Computed values

TiAgIn (space group P63/mmc, No. 194) by DFT (PBEsol) => calculated band gap 0.00 eV
YAgAl (space group P-62m, No. 189) by PET-MAD-S 1.6 (machine-learned potential) => mean atomic volume 21.4 A^3/atom
BaSr2Ga2Si2 (100) surface (space group Immm, No. 71), 10.4 Å film by DFT (PBEsol) => work function Φ 3.13 eV
Ge2O3 (space group R-3, No. 148) by vdW-DF => formation energy from the elements -1.49 eV/atom
YBi3C6N12 (space group R3, No. 146) by MACE-MPA-0 (machine-learned potential) => formation energy from the elements -0.15 eV/atom
BeCd3Te4 (space group I-42m, No. 121), Au_Cd (site 1 of 2), 1 in 15 by DFT (LDA) (remark: doubtful) => net spin magnetic moment per cell 0.002 μB, largest atomic spin magnetic moment 0.000 μB
Ti2W2AlC3 (space group P-6m2, No. 187) by r²SCAN+rVV10 => average DOS within approximately ±0.4 eV of the Fermi level 0.492 states/eV per atom
Ga2Al2P3As (space group P1, No. 1), neutral P_As (next to 2 Al and 2 Ga), 32-atom cell, from the pure elements by MACE-MPA-0 (machine-learned potential) => formation enthalpy -0.26 eV
MgZrPdCu (space group F-43m) by r²SCAN+SOC (remark: doubtful: it includes the strain energy of another functional's geometry) => formation energy from the elements -0.43 eV/atom
Mo2NiAl5 (space group P4/mmm, No. 123), Mn_Mo (next to 12 Al), 1 in 8 by DFT (r2SCAN) (remark: doubtful: the cells may be in different spin or electronic states, so their differences needn't come from the stated change) => average DOS within approximately ±0.4 eV of the Fermi level 0.553 states/eV per atom, net spin magnetic moment per cell 4.673 μB
Hf2TiRh3 (space group P4/mmm), (101) surface, 8.8 Å film by hybrid DFT (HSE06) => work function Φ 3.96 eV
SrWO4 (space group C2/c, No. 15), Ge_W, 1 in 4 by mBJ => net spin magnetic moment per cell 2 μB, largest atomic spin magnetic moment 0.769 μB